MoRb₂Cl₄Br₂ (#139) | hybrid DFT (HSE06) | volume per atom 31.7 Å³ per atom
Fe₃LiC (#221) | SevenNet-0 (machine-learned potential) | bulk modulus 143 GPa
NbZr₂HfN₄(11-20) (#166), slab thickness = 6.4 Å | optB88-vdW (remark: doubtful: it includes the strain energy of another functional's geometry) | surface energy σ 2.84 J m⁻²
Co₇Hf₄Ge₆ (#229), cadmium at the germanium position, 1 in every 12 substituted | hybrid DFT (HSE06) | electronic density of states near the Fermi level (within about 0.4 eV) 0.115 states/eV per atom